Simulation summary

We ran PET-OMat-S (machine-learned potential) on NiRhF6 [R-3] (-2.4% biaxial strain in the (0001) plane) and found that its softest optical mode frequency at q = 0 (negative if unstable) is 137.4 cm^-1.

When HfNbCu [P4/nmm] is calculated with PET-OMat-S (machine-learned potential), the softest optical mode frequency at q = 0 (negative if unstable) is 58.03 cm^-1.

When AlAs3GaIn2P [Cm, monoclinic] ((001) in-plane biaxial strain of +2%, no out-of-plane cell relaxation) is calculated with DFT-r2SCAN, the softest optical mode frequency at q = 0 (negative if unstable) is 56.43 cm^-1.

We ran DFT-PBEsol on Al3Ni2Sr [P6/mmm, hexagonal] and found that its softest optical mode frequency at q = 0 (negative if unstable) is 106.2 cm^-1.

We ran DFT-r2SCAN on AgBMgO3 [P-1, triclinic] and found that its softest optical mode frequency at q = 0 (negative if unstable) is 77.13 cm^-1, its ε∞ (isotropic average) is 3.580 and its long-wavelength index of refraction (isotropic average) is 1.892.

We ran DFT-HSE06 on rock-salt InAs [Fm-3m] (-4.5% uniaxial strain along [110], other dimensions held) and found that its softest optical mode frequency at q = 0 (negative if unstable) is 96.32 cm^-1.

When BaGe3Pd [I4mm, tetragonal] is calculated with SevenNet-l3i5 (machine-learned potential), the softest optical mode frequency at q = 0 (negative if unstable) is 64.40 cm^-1.

When Ag2Cl6NaSc [R-3, rhombohedral] (+2% [1-100] uniaxial strain, lateral dimensions fixed) is calculated with DFT-PBEsol, the softest optical mode frequency at q = 0 (negative if unstable) is 35.81 cm^-1, the ε∞ (isotropic average) is 3.841 and the long-wavelength index of refraction (isotropic average) is 1.960.

We ran DFT-r2SCAN on As4Ge2HgMg [I-4, tetragonal] (-2.4% [001] uniaxial strain) and found that its softest optical mode frequency at q = 0 (negative if unstable) is 41.05 cm^-1.

When F3HNa4 [Pm-3m, cubic] is calculated with AM05, the softest optical mode frequency at q = 0 (negative if unstable) is 138.5 cm^-1, the ε∞ (isotropic average) is 2.097, the long-wavelength index of refraction (isotropic average) is 1.448 and the optical birefringence (extraordinary minus ordinary) is 0.000.

We ran PET-OMat-S (machine-learned potential) on AlInScZr [I4/mmm, tetragonal] and found that its softest optical mode frequency at q = 0 (negative if unstable) is 103.1 cm^-1.

When Al2MnV [F-43m, cubic] is calculated with DFT-HSE06, the softest optical mode frequency at q = 0 (negative if unstable) is 178.6 cm^-1.